Simulation summary

We ran DFT-PBE on Tl2ClI (P4/mmm) and found that its bulk modulus B is 16 GPa.
We ran GFN1-xTB (tight binding) on WMo3S6Se2 (Cm) (remark: doubtful: it relaxed to a cell whose proportions differ from the given one's by over 8%) and found that its bulk modulus B is 53 GPa.
We ran PET-MAD-S 1.6+D3(BJ) (machine-learned potential) on Nb4As3P (C2) and found that its bulk modulus B is 165 GPa.
When KNi2Hg9 (#191) is calculated with DFT-PBEsol (remark: doubtful: it relaxed to a cell whose proportions differ from the given one's by over 8%), the bulk modulus B is 80 GPa.
When Al3PAs2 (#119) is calculated with MACE-MPA-0 (machine-learned potential), the bulk modulus B is 88 GPa.
When Li2CrF6 (P42/mnm) is calculated with PET-OMat-S (machine-learned potential), the bulk modulus B is 50 GPa.
When MgMnS2 (R3m) is calculated with SevenNet-0 (machine-learned potential) (remark: not the ground state), the bulk modulus B is 53 GPa.
Measurements on Ni (Fm-3m) find a bulk modulus of 186 GPa (fcc). We ran DFT-PBE on Ni (Fm-3m) and found that its bulk modulus B is 195 GPa.